Calculated properties

formula & symmetry & theory & remark & result \\
\hline
IrNiCuAl & F-43m & DFT-PBEsol & without LO-TO splitting & ω$_{max}$(Γ) 324 1/cm \\
LaBiO$_{2}$S & I4mm & MACE-MPA-0+D3(BJ) (machine-learned potential) & - & elastic stiffness coefficient c$_{11}$ 162.4 GPa; elastic stiffness coefficient c$_{12}$ 46.47 GPa; elastic stiffness coefficient c$_{13}$ 32.31 GPa; elastic stiffness coefficient c$_{33}$ 129.9 GPa; elastic stiffness coefficient c$_{44}$ -40.70 GPa \\
Tl$_{3}$TeBr & C2/m & PBEsol0 & - & calculated direct gap E$_{g}$,dir 1.735 eV \\
Hf2RhPt3 & P4mm & MACE-MPA-0 (machine-learned potential) & - & lowest optical phonon frequency at Γ (imaginary shown as negative) 33.75 1/cm \\